Simulation summary

crystal; symmetry; theory; result
MgAgVO₄; #62; PBE+U; net magnetic moment μ 0.0 Bohr magnetons per atom
Mg₄Sb₂O₉; #165; HSE06; calculated minimum vertical band gap 4.452 eV